Computed values

Within SevenNet-l3i5 (machine-learned potential), MgPb3S2Se2 in R-3m is found to have a Hill shear modulus of 23.21 GPa, an isotropic Young's modulus in the Voigt–Reuss–Hill (VRH) scheme of 60.85 GPa, a single-crystal elastic constant C11 of 75.07 GPa, a single-crystal elastic constant C12 of 40.02 GPa, a single-crystal elastic constant C13 of 41.78 GPa and a single-crystal elastic constant C33 of 87.16 GPa.
Within MACE-MPA-0 (machine-learned potential), Nb5RuGe2 in P-4m2 is found to have a Hill shear modulus of 71.66 GPa, an isotropic Young's modulus in the Voigt–Reuss–Hill (VRH) scheme of 191.8 GPa, a single-crystal elastic constant C11 of 320.5 GPa, a single-crystal elastic constant C12 of 125.0 GPa, a single-crystal elastic constant C13 of 130.9 GPa and a single-crystal elastic constant C33 of 372.7 GPa.
Within PET-OMat-S (machine-learned potential), TiZrBi in P4/nmm (on the lattice of ScZrBi) is found to have a Hill shear modulus of 18.85 GPa, an isotropic Young's modulus in the Voigt–Reuss–Hill (VRH) scheme of 49.96 GPa, a single-crystal elastic constant C11 of 67.71 GPa, a single-crystal elastic constant C12 of 59.90 GPa, a single-crystal elastic constant C13 of 21.34 GPa and a single-crystal elastic constant C33 of 90.06 GPa.
EuIn2 in Imma was studied in MACE-MPA-0 (machine-learned potential), where its Hill shear modulus equals 21.07 GPa, its isotropic Young's modulus in the Voigt–Reuss–Hill (VRH) scheme equals 53.23 GPa, its highest Γ-point phonon frequency of the simulation cell equals 141.3 cm^-1, its ν (Hill average) equals 0.263, its longitudinal wave speed cL in a polycrystal equals 2.986 km/s and its transverse acoustic velocity vT in polycrystalline form equals 1.693 km/s.
Ge5S4Se in I4/m was studied in PBEsol, where its Hill shear modulus equals 49.61 GPa, its isotropic Young's modulus in the Voigt–Reuss–Hill (VRH) scheme equals 120.5 GPa, its single-crystal elastic constant C11 equals 174.4 GPa, its single-crystal elastic constant C12 equals 29.68 GPa, its single-crystal elastic constant C13 equals 7.03 GPa and its single-crystal elastic constant C33 equals 196.5 GPa.
Within MACE-MPA-0 (machine-learned potential), MoPd5Te in P4/mmm is found to have a Hill shear modulus of 45.58 GPa, an isotropic Young's modulus in the Voigt–Reuss–Hill (VRH) scheme of 120.7 GPa, a single-crystal elastic constant C11 of 167.5 GPa, a single-crystal elastic constant C12 of 101.2 GPa, a single-crystal elastic constant C13 of 87.13 GPa and a single-crystal elastic constant C33 of 147.7 GPa.
RuRhCo in P3m1 was studied in PET-OMat-S (machine-learned potential), where its Hill shear modulus equals 124.0 GPa, its isotropic Young's modulus in the Voigt–Reuss–Hill (VRH) scheme equals 309.6 GPa, its single-crystal elastic constant C11 equals 394.2 GPa, its single-crystal elastic constant C12 equals 118.3 GPa, its single-crystal elastic constant C13 equals 106.1 GPa and its single-crystal elastic constant C33 equals 392.7 GPa.
Within MACE-MPA-0 (machine-learned potential), CaLaAgS2Se in Cmcm is found to have a Hill shear modulus of 15.06 GPa, an isotropic Young's modulus in the Voigt–Reuss–Hill (VRH) scheme of 40.21 GPa, a ν (Hill average) of 0.335, a longitudinal wave speed cL in a polycrystal of 3.611 km/s, a transverse acoustic velocity vT in polycrystalline form of 1.797 km/s and an elastic Debye temperature θD of 203.9 K.
Zn6S3Se2Te in R3m was studied in PET-OMat-S (machine-learned potential), where its Hill shear modulus equals 28.11 GPa, its isotropic Young's modulus in the Voigt–Reuss–Hill (VRH) scheme equals 72.57 GPa, its single-crystal elastic constant C11 equals 97.64 GPa, its single-crystal elastic constant C12 equals 40.12 GPa, its single-crystal elastic constant C13 equals 32.80 GPa and its single-crystal elastic constant C33 equals 113.5 GPa.
CuAl8 in I4/mmm was studied in PET-OMat-S (machine-learned potential), where its Hill shear modulus equals 26.75 GPa, its isotropic Young's modulus in the Voigt–Reuss–Hill (VRH) scheme equals 72.10 GPa, its single-crystal elastic constant C11 equals 116.4 GPa, its single-crystal elastic constant C12 equals 58.49 GPa, its single-crystal elastic constant C13 equals 62.18 GPa and its single-crystal elastic constant C33 equals 111.7 GPa.
CdGePAs in Pc was studied in PET-OMAD-S (machine-learned potential), where its Hill shear modulus equals 30.08 GPa, its isotropic Young's modulus in the Voigt–Reuss–Hill (VRH) scheme equals 78.23 GPa, its highest Γ-point phonon frequency of the simulation cell equals 360.1 cm^-1, its energy relative to the ordered Cc structure equals 2.244 meV/atom, its ν (Hill average) equals 0.300 and its longitudinal wave speed cL in a polycrystal equals 4.528 km/s.
Within PET-OMat-S (machine-learned potential), Sc8SnPb3N2 in Amm2 is found to have a Hill shear modulus of 44.95 GPa, an isotropic Young's modulus in the Voigt–Reuss–Hill (VRH) scheme of 112.8 GPa, a ν (Hill average) of 0.254, a longitudinal wave speed cL in a polycrystal of 4.644 km/s, a transverse acoustic velocity vT in polycrystalline form of 2.665 km/s and an elastic Debye temperature θD of 318.8 K.
Within SevenNet-0 (machine-learned potential), Nb2Mn3Mo in R-3m is found to have a Hill shear modulus of 40.78 GPa, an isotropic Young's modulus in the Voigt–Reuss–Hill (VRH) scheme of 114.4 GPa, a single-crystal elastic constant C11 of 252.8 GPa, a single-crystal elastic constant C12 of 166.7 GPa, a single-crystal elastic constant C13 of 170.1 GPa and a single-crystal elastic constant C33 of 245.2 GPa.
Within r2SCAN, RbAgSiF6 in P312 is found to have a Hill shear modulus of 7.32 GPa, an isotropic Young's modulus in the Voigt–Reuss–Hill (VRH) scheme of 20.24 GPa, a single-crystal elastic constant C11 of 57.96 GPa, a single-crystal elastic constant C12 of 49.95 GPa and a single-crystal elastic constant C13 of 17.72 GPa.
Within PET-OMat-S (machine-learned potential), Hf4ZrNi5 in P4/mmm is found to have a Hill shear modulus of 30.60 GPa, an isotropic Young's modulus in the Voigt–Reuss–Hill (VRH) scheme of 85.61 GPa, a single-crystal elastic constant C11 of 172.6 GPa, a single-crystal elastic constant C12 of 128.0 GPa, a single-crystal elastic constant C13 of 123.6 GPa and a single-crystal elastic constant C33 of 176.4 GPa.
CrCo in Pm-3m (constrained to the CrAl lattice) was studied in MACE-MPA-0 (machine-learned potential), where its Hill shear modulus equals 34.90 GPa, its isotropic Young's modulus in the Voigt–Reuss–Hill (VRH) scheme equals 92.43 GPa and its ν (Hill average) equals 0.324.
Cu2SiSe4 in I-42m was studied in SevenNet-0 (machine-learned potential), where its Hill shear modulus equals 10.66 GPa, its isotropic Young's modulus in the Voigt–Reuss–Hill (VRH) scheme equals 29.11 GPa, its single-crystal elastic constant C11 equals 40.47 GPa, its single-crystal elastic constant C12 equals 31.35 GPa, its single-crystal elastic constant C13 equals 33.11 GPa and its single-crystal elastic constant C33 equals 53.44 GPa.
Mg2Cd5Te7 in R3m was studied in PET-MAD-S 1.6 (machine-learned potential), where its Hill shear modulus equals 10.44 GPa, its isotropic Young's modulus in the Voigt–Reuss–Hill (VRH) scheme equals 28.62 GPa, its single-crystal elastic constant C11 equals 54.38 GPa, its single-crystal elastic constant C12 equals 30.09 GPa, its single-crystal elastic constant C13 equals 25.92 GPa and its single-crystal elastic constant C33 equals 59.42 GPa.
Within PET-OMAD-S (machine-learned potential), Cd4SSe2Te in P2/m is found to have a Hill shear modulus of 27.81 GPa, an isotropic Young's modulus in the Voigt–Reuss–Hill (VRH) scheme of 72.58 GPa, a ν (Hill average) of 0.305, a longitudinal wave speed cL in a polycrystal of 3.776 km/s, a transverse acoustic velocity vT in polycrystalline form of 2.000 km/s and an elastic Debye temperature θD of 234.3 K.
IrCu5 in P4/mmm was studied in PET-OMAD-S (machine-learned potential), where its Hill shear modulus equals 68.31 GPa, its isotropic Young's modulus in the Voigt–Reuss–Hill (VRH) scheme equals 182.0 GPa, its single-crystal elastic constant C11 equals 263.9 GPa, its single-crystal elastic constant C12 equals 147.4 GPa, its single-crystal elastic constant C13 equals 155.3 GPa and its single-crystal elastic constant C33 equals 198.4 GPa.
Within SevenNet-0 (machine-learned potential), HoSb2O4Cl in P4/mmm is found to have a Hill shear modulus of 30.32 GPa, an isotropic Young's modulus in the Voigt–Reuss–Hill (VRH) scheme of 79.82 GPa, a single-crystal elastic constant C11 of 163.2 GPa, a single-crystal elastic constant C12 of 94.47 GPa, a single-crystal elastic constant C13 of 33.33 GPa and a single-crystal elastic constant C33 of 78.30 GPa.
MnPt6In in P4/mmm was studied in SevenNet-0 (machine-learned potential), where its Hill shear modulus equals 43.06 GPa, its isotropic Young's modulus in the Voigt–Reuss–Hill (VRH) scheme equals 120.6 GPa, its single-crystal elastic constant C11 equals 244.1 GPa, its single-crystal elastic constant C12 equals 189.2 GPa, its single-crystal elastic constant C13 equals 179.7 GPa and its single-crystal elastic constant C33 equals 229.6 GPa.
Within MACE-MPA-0 (machine-learned potential), AgCuIn2Se4 in I-42m is found to have a Hill shear modulus of 14.19 GPa, an isotropic Young's modulus in the Voigt–Reuss–Hill (VRH) scheme of 38.64 GPa, a single-crystal elastic constant C11 of 56.88 GPa, a single-crystal elastic constant C12 of 42.29 GPa, a single-crystal elastic constant C13 of 40.34 GPa and a single-crystal elastic constant C33 of 57.71 GPa.
Sc4PtAu2Ga in R-3m (constrained to the Sc4PtCu2Ga lattice) was studied in PET-OMat-S (machine-learned potential), where its Hill shear modulus equals 39.99 GPa, its isotropic Young's modulus in the Voigt–Reuss–Hill (VRH) scheme equals 109.6 GPa, its single-crystal elastic constant C11 equals 208.6 GPa, its single-crystal elastic constant C12 equals 120.7 GPa, its single-crystal elastic constant C13 equals 96.50 GPa and its single-crystal elastic constant C33 equals 222.1 GPa.
Within MACE-MPA-0 (machine-learned potential), La2Pd2Ag in Cmmm is found to have a Hill shear modulus of 19.37 GPa, an isotropic Young's modulus in the Voigt–Reuss–Hill (VRH) scheme of 52.20 GPa, a ν (Hill average) of 0.347, a longitudinal wave speed cL in a polycrystal of 3.234 km/s, a transverse acoustic velocity vT in polycrystalline form of 1.565 km/s and an elastic Debye temperature θD of 178.8 K.
Within SevenNet-0 (machine-learned potential), FeS in P63/mmc is found to have a Hill shear modulus of 39.53 GPa, an isotropic Young's modulus in the Voigt–Reuss–Hill (VRH) scheme of 102.8 GPa, a single-crystal elastic constant C11 of 154.7 GPa, a single-crystal elastic constant C12 of 100.9 GPa, a single-crystal elastic constant C13 of 53.52 GPa and a single-crystal elastic constant C33 of 96.86 GPa.
Within MACE-MPA-0 (machine-learned potential), Ge5Si5C4 in R3m is found to have a Hill shear modulus of 40.32 GPa, an isotropic Young's modulus in the Voigt–Reuss–Hill (VRH) scheme of 106.9 GPa, a single-crystal elastic constant C11 of 132.0 GPa, a single-crystal elastic constant C12 of 57.93 GPa, a single-crystal elastic constant C13 of 89.87 GPa and a single-crystal elastic constant C33 of 253.7 GPa.
Within LDA, NaBa2O6Br in Fm-3m is found to have a Hill shear modulus of 65.23 GPa, an isotropic Young's modulus in the Voigt–Reuss–Hill (VRH) scheme of 162.0 GPa, a single-crystal elastic constant C11 of 192.2 GPa, a single-crystal elastic constant C12 of 60.44 GPa and a single-crystal elastic constant C44 of 64.82 GPa.
Within PET-OMat-S (machine-learned potential), Mn2CrGa3 in P4/mmm (remark: not the ground state) is found to have a Hill shear modulus of 58.05 GPa, an isotropic Young's modulus in the Voigt–Reuss–Hill (VRH) scheme of 144.3 GPa, a single-crystal elastic constant C11 of 182.8 GPa, a single-crystal elastic constant C12 of 9.69 GPa, a single-crystal elastic constant C13 of 80.24 GPa and a single-crystal elastic constant C33 of 139.8 GPa.
Within HISS, Pt7Co in Fm-3m (remark: doubtful) is found to have a Hill shear modulus of 107.7 GPa, an isotropic Young's modulus in the Voigt–Reuss–Hill (VRH) scheme of 284.4 GPa, a single-crystal elastic constant C11 of 375.6 GPa, a single-crystal elastic constant C12 of 207.4 GPa, a single-crystal elastic constant C44 of 127.1 GPa and a ν (Hill average) of 0.320.
Within MACE-MPA-0 (machine-learned potential), Au3Cu in Pm-3m is found to have a Hill shear modulus of 28.47 GPa, an isotropic Young's modulus in the Voigt–Reuss–Hill (VRH) scheme of 79.77 GPa, a single-crystal elastic constant C11 of 158.8 GPa, a single-crystal elastic constant C12 of 121.6 GPa, a single-crystal elastic constant C44 of 37.91 GPa and a ν (Hill average) of 0.401.
Within r2SCAN, MgHgMn2Te4 in R3m (remark: not the ground state) is found to have a Hill shear modulus of 13.11 GPa, an isotropic Young's modulus in the Voigt–Reuss–Hill (VRH) scheme of 35.50 GPa, a single-crystal elastic constant C11 of 62.54 GPa, a single-crystal elastic constant C12 of 32.62 GPa, a single-crystal elastic constant C13 of 27.75 GPa and a single-crystal elastic constant C33 of 62.84 GPa.